Calculated properties

bare Si(001) slab with the (2×1) reconstruction, band of the torsion of BH2 bonded to Si (one mode per cell) at the reacting site after the step BH3(g) → BH2* + H* (at the two atoms of one dimer (bare Si and bare Si)), 2.4 nm² cell; r2SCAN+rVV10 (remark: not checked against measurements; this method's intensities are noisy on Si and Ge, and weak ones by twofold or more; the product may have lower forms); absolute IR intensity A per cell (E-field perpendicular to the surface): 0.1 km/mol
α-cristobalite SiO2(101) with 2.4 OSiMe3 and 2.4 OH per nm², band of the symmetric C-H stretch of CH3 bonded to Si (12 modes per cell), 1.6 nm² cell; rev-vdW-DF2 (remark: not checked against measurements; one of several forms of this termination); absolute IR intensity A per cell (E-field perpendicular to the surface): 18 km/mol